Simulation summary

DFT-PBEsol predicts that a neutral iron vacancy defect (Vac_Fe) in NbFeNiGa (F-43m, #216) (calculated in a cell of 32 atoms) (remark: doubtful) has an average displacement of first-nearest-neighbor atoms away from the defect site of -0.051 Å and a maximum host-atom displacement of 0.092 Å.
DFT-PBEsol predicts that CaZnGe (11-20) (P-6m2, #187) (d_slab = 8.4 Å) has an average nearest-neighbor distance of 2.606 Å, a distance between the top and bottom atomic planes of the slab of 6.633 Å and a smallest interatomic separation of 2.354 Å.
rev-vdW-DF2 gives a 2D sheet of BiSb₃SeTe₅ (Cm, #8) (2 layers thick) a hole effective mass (harmonic mean over directions) of 0.238 m₀.
PET-OMAD-S (machine-learned potential) predicts that Sr4Zn8SnGeSi6 (I-42m) has a volume per atom of 19 Å³/atom.
DFT-r2SCAN gives a neutral Ga vacancy (site 2 of 2) in Sc3Ga3Al2N8 (Cmm2) (32-atom cell, from the pure elements) (remark: doubtful) a defect formation enthalpy ΔHf of 7.1 eV.
r2SCAN-L gives Ni substituting for Ir in B2 IrAl (Pm-3m) (1 in 16) (remark: doubtful) an average DOS within approximately ±0.4 eV of the Fermi level of 0.299 states/eV per atom.
DFT-HSE06 gives a silver-for-copper substitution (Ag_Cu) in Cu₂CdSiSe₂Te₂ (Fmm2, #42) (25% Ag-doped) a theoretical maximum bandgap in the neighbourhood of the Fermi energy of 1.082 eV and a theoretical HOMO-LUMO gap of 1.082 eV.
DFT-r2SCAN predicts that HfTaNiSi₂ (010) (C2/m, #12) (d_slab = 5.7 Å) has a WF of 4.5 eV.